First-principles data

W5Cr3N8 (space group P3m1, no. 156)
functional: r2SCAN+rVV10
density of states within about 0.4 eV of the Fermi level: 0.397 states/eV per atom
spin polarisation near the Fermi level: 18.50 %
largest spin moment on one atom: 1.815 μB